Calculated properties

compound, symmetry, theory, Debye temperature from elastic constants [K]
Y₆AsN₂S₂, "C2/m, no. 12", PBEsol, 419.4
SrCaMo₂O₈, "I-4, no. 82", LDA, 396.2
WMoSi₂, "P4mm, no. 99", PBEsol, 552.3
HgIn₂PbBr₄, "C2/m, no. 12", r²SCAN, 116.6
RaSr2S3, P-3m1, PBEsol, 268.1
Al₃PAs₂, "Imm2, no. 44", MACE-MPA-0+D3(BJ) (machine-learned potential), 404.0
MgRuGa, "Amm2, no. 38", PBEsol, 413.5
CdGa₂GeO₆, "C2/c, no. 15", PBEsol, 371.0